DFT results

[r2SCAN+rVV10] SiMe2(NMe2)2 adsorbed on amorphous SiO2 with 4.1 OH per nm², undissociated, 0.69 molecules/nm² (remark: one small patch, and a learned potential made the glass; the surface is metastable, as it has a lower form): shortest hydrogen bond (O-H···N, from the surface's H to the acceptor) = 1.59 Å, largest change in Si-N bond length on adsorption = 0.045 Å, largest change in C-N bond length on adsorption = 0.029 Å, largest change in Si-C bond length on adsorption = -0.013 Å
[r2SCAN] amorphous InGaZnO4 (cooled at 270 K/ps), Zn atom (bonded to 4 O; 3.85 Å from the defect) at interstitial H (charge -1; as H on metal; nearest metals Ga at 1.7 Å, Ga at 1.8 Å, Ga at 2.5 Å, In at 2.8 Å and Ga at 3.2 Å) (remark: not checked against measurements; a learned potential made the glass; usually not the lowest form at this charge; includes a lasting rearrangement of the glass; without the cell's charged background, about 0.2 eV higher per unit of positive charge; with the core hole its sign may differ): initial-state Zn 1s binding-energy shift (relative to its element's mean in the defect-free film) = -0.14 eV, initial-state Zn 1s binding-energy shift (relative to the same atom without the defect) = -0.20 eV